DFT results

With HSE06+D3, we obtain for CIN (R3m) (at 2 GPa) a volume of 22.8 Å³ per atom.
With GW (G0W0@r2SCAN), we obtain for Ba$_3$Hf$_2$O$_7$ (I4/mmm, tetragonal) ((100)-plane biaxial strain: +1.5%, cell clamped out of plane) a calculated smallest direct gap of 5.163 eV.